DFT results

* TiGeSi (space group Pmc21): DFT (PBEsol) density of states within about 0.4 eV of the Fermi energy 0.309 states/eV per atom